Computed values

compound & symmetry & case & method & remark & result \\
\hline
Pb3SSeTe & C2/m & chlorine substitutional on sulfur (Cl(S)), substituted fraction x = 1/6 & LAK & doubtful: it includes the strain energy of another functional's geometry & substitution energy -0.45 eV \\
ordered HfS1.5Se0.5 & Pm & 2D slab, 1L nanosheet & r2SCAN+D3(BJ) & - & ionization energy 6.35 eV \\
FeCo2Pt & P4mm & (110)-oriented surface, 5.6 Å thick & HSEsol & - & net magnetic moment 1.88 μB/atom \\
Zr3SSe4Te & P3m1 & iodine substitutional on sulfur (I(S)), substituted fraction x = 1/4 & HSE06+D3(BJ) & - & density of states within about 0.4 eV of the Fermi level 0.193 states/eV per atom \\
ordered W0.5Mo0.5S1.75Te0.25 & Pm & bismuth substitutional on molybdenum (Bi(Mo)) (next to 5 S and 1 Te), substituted fraction x = 1/4 & r2SCAN+D3(BJ) & - & lattice constant a 5.663 Å; lattice constant b 3.305 Å; lattice constant c 12.79 Å; mean distance from the doped site to its 6 nearest neighbours 2.714 Å; change in volume per atom 5.343 % \\
ordered TaNiGe0.5Si0.5 & Pmc21 & (010)-oriented surface, 14.1 Å thick & DFT-r2SCAN & - & work function 4.32 eV \\
NbIr4Al5 & P4/mmm & tin substitutional on aluminum (Sn(Al)) (site 3 of 3), substituted fraction x = 1/20 & DFT-PBEsol & - & density of states within about 0.4 eV of the Fermi level 0.301 states/eV per atom \\
Au3Ag & Cmmm & lithium substitutional on silver (Li(Ag)), substituted fraction x = 1/8 & r2SCAN+SOC & - & density of states within about 0.4 eV of the Fermi level 0.272 states/eV per atom \\